Computed values

Q: What does AM05 give for trigonal Pb2SrS3 (space group P-3m1, trigonal)?
A: The formation energy from the elements is -1.2 eV per atom.

Task: estimate the HSE06 result for orthorhombic Zn2Zr3Hf5Mg2 (space group Imm2, orthorhombic).
Answer: formation energy from the elements -0.1 eV per atom

Q: What does LDA give for InGa3PSb2As (space group Pmm2)?
A: The formation energy from the elements is -0.2 eV per atom.

Task: estimate the PET-OMAD-S (machine-learned potential) result for rhombohedral Ta2NbC2 (space group R-3m, rhombohedral).
Answer: formation energy from the elements -0.7 eV per atom

Task: estimate the r2SCAN result for tetragonal Bi2Mg2Sr (space group I4/mmm, tetragonal).
Answer: formation energy from the elements -0.7 eV per atom

Task: estimate the r2SCAN result for Li2SnI4 (space group C2/m).
Answer: formation energy from the elements -1.1 eV per atom

Task: estimate the MACE-MPA-0 (machine-learned potential) result for In2SnGeSe4 (space group P2/m).
Answer: formation energy from the elements -0.4 eV per atom

Q: What does MACE-MPA-0 (machine-learned potential) give for Ti2TaVC4 (space group R-3m)?
A: The formation energy from the elements is -0.7 eV per atom.